DFT results

Crystal, Method, Remark, Binding energy of the free neutral atom to the sheet (positive if bound) [eV]
Ta adatom on free-standing monolayer 2H-WS2, HSE06, the same atoms are lower as another defect; not checked against measurements, 1.83
free-standing WSi2N4 monolayer with an H adatom, rev-vdW-DF2, not checked against measurements, 0.94